{"formula": "ordered TiS1.25Se0.75", "sg": "P3m1", "case": "ordered, space group P3m1, 25% unlike pairs", "xc": "GFN1-xTB (tight binding)", "remark": "doubtful: it relaxed to a cell whose proportions differ from the given one's by over 8%", "density of states within about 0.4 eV of the Fermi energy [states/eV per atom]": 0.820}
{"formula": "ordered Ba0.5Ca0.5WS3", "sg": "P4/mmm", "xc": "SevenNet-l3i5 (machine-learned potential)", "C44 [GPa]": 14.20, "VRH Poisson's ratio": 0.385, "isotropic aggregate VP [km s⁻¹]": 4.803, "vt (polycrystal) [km s⁻¹]": 2.075, "Debye temperature (elastic) [K]": 248.5}
{"formula": "AlBN2", "sg": "P-62m", "case": "pressure: 1 GPa", "xc": "rev-vdW-DF2", "unit-cell parameter a [Å]": 4.890, "unit-cell parameter c [Å]": 6.265, "ρ [g/cc]": 2.527, "nearest-neighbor distance averaged over all atoms [Å]": 1.555, "shortest Al–X distance (X in the first shell) [Å]": 1.744, "largest Al–ligand distance in the first coordination shell [Å]": 1.872}
{"formula": "FeNiBP", "sg": "Pm", "xc": "DFT (PBEsol)", "shortest P–X distance (X in the first shell) [Å]": 1.969, "largest P–ligand distance in the first coordination shell [Å]": 2.350}
{"formula": "InAlPAs", "sg": "Pmm2", "case": "+1.5% shear strain between [100] and [001]", "xc": "PET-MAD-S 1.6 (machine-learned potential)", "E_strain [meV atom⁻¹]": 0.847, "shearing stress [GPa]": 0.723}
{"formula": "Mo6PtAl", "sg": "Pm-3", "xc": "PET-OMat-S (machine-learned potential)", "lowest zone-centre optic mode frequency (negative when imaginary) [cm⁻¹]": 103.2}
{"formula": "W2CoCu", "sg": "P4/mmm", "xc": "DFT (PBEsol)", "heat of formation [eV per atom]": 0.40}
{"formula": "Hf3ZrTiN5", "sg": "Imm2", "xc": "r2SCAN meta-GGA", "remark": "doubtful: it includes the strain energy of another functional's geometry", "heat of formation [eV per atom]": -1.98}
{"formula": "Mg2Zn3O5", "sg": "Cm", "case": "+1.5% uniaxial strain along [100]", "xc": "DFT (PBE)", "CBM effective mass [mₑ]": 0.25}
{"formula": "Hf3Zr3AlSn", "sg": "R-3", "xc": "LAK", "remark": "doubtful: it includes the strain energy of another functional's geometry", "heat of formation [eV per atom]": -0.17}
{"formula": "CuIn4AuSn4", "sg": "C2", "case": "+1.5% biaxial strain parallel to (001)", "xc": "DFT (PBEsol)", "remark": "doubtful", "E_strain [meV atom⁻¹]": 2.767}
{"formula": "Co5Pd", "sg": "R32", "xc": "SevenNet-0 (machine-learned potential)", "remark": "without LO-TO splitting", "highest optical phonon frequency at Γ [cm⁻¹]": 242}
{"formula": "ordered In0.6Al0.4As", "sg": "Cm", "case": "-1.5% biaxial strain parallel to (001)", "xc": "DFT (PBEsol)", "average volume per atom [Å³ per atom]": 25.5}
{"formula": "CsCl-type CsI", "sg": "Pm-3m", "case": "-1.2% biaxial strain in the (110) plane", "xc": "DFT (PBE)", "lowest zone-centre optic mode frequency (negative when imaginary) [cm⁻¹]": 45.06, "mean clamped-ion dielectric constant": 3.227, "polarization-averaged long-wavelength refractive index": 1.796, "observed": "unstrained CsI (Pm-3m): electronic permittivity 3.09 (low temperature), refractive index 1.79 (single crystal, at 565 nm, Tl-activated)"}
{"formula": "ordered In0.25Ga0.75Se0.75S0.25", "sg": "P3m1", "case": "pressure: 3 GPa", "xc": "HSE06@PBE", "computed energy band gap [eV]": 1.41}
{"formula": "CuCoAl2", "sg": "Fm-3m", "xc": "PET-OMat-S (machine-learned potential)", "isotropic aggregate VP [km s⁻¹]": 6.194, "vt (polycrystal) [km s⁻¹]": 3.221, "Debye temperature (elastic) [K]": 463.6}